Computed values

[r²SCAN+rVV10] monoclinic PtI3Cl [Cc, monoclinic]: volume = 34 Å³ per atom
[r2SCAN] KPd2Ge2 [I4/mmm]: net moment = 0.0 μB per atom
[PBE] rhombohedral BiRbSe2 [R-3m, rhombohedral]: density = 5.68 g/cm³, energy above competing phases = -32 meV/atom, cohesive energy = 2.92 eV/atom
[r²SCAN+rVV10] orthorhombic VCu2NaSe4 [Ama2, orthorhombic]: energy of formation = -0.7 eV per atom
[r2SCAN] orthorhombic Mo2SrO7 [Pccm, orthorhombic]: calculated band gap = 4.0 eV
[r2SCAN] rhombohedral Pt3Ac2Si [R-3m, rhombohedral]: density = 14.14 g/cm³, cohesive energy = 5.73 eV/atom, states at Fermi level = 0.492 per eV per atom
[HSE06] monoclinic BiBO3 [Cc, monoclinic]: calculated band gap = 4.7 eV
[HSEsol] Cs2TlYI6 [Fm-3m]: energy of formation = -1.5 eV per atom
[r²SCAN+rVV10] delafossite AlAuO2 [R-3m, rhombohedral]: net moment = 0.0 μB per atom
[r2SCAN] orthorhombic SnNi5Si3P [Cmc2_1, orthorhombic]: density = 6.75 g/cm³, cohesive energy = 4.82 eV/atom, states at Fermi level = 0.266 per eV per atom
[r2SCAN] rock-salt ZrSe [Fm-3m]: volume = 20 Å³ per atom
[r²SCAN+U] tetragonal Fe4Sr5O10 [I4/mmm, tetragonal]: largest atomic moment = 3.73 μB, magnetisation = 0.00 T, lead of parallel spins over the best other order = -140 meV per magnetic atom